Calculations on a sheet of WMoSe4 (+0.75% uniaxial strain along a shortest lattice vector) with revPBE yield a directionally averaged hole effective mass (harmonic mean) of 0.542 m_e.
With r²SCAN, we obtain for rhombohedral N2SiZn in R3m (under 10 GPa) a calculated smallest direct gap of 1.393 eV.